Computed values

| crystal | space group | method | incompressibility [GPa] |
|---|---|---|---|
| SrCaEr6Ir14Si14 | P4mm | r2SCAN | 109 |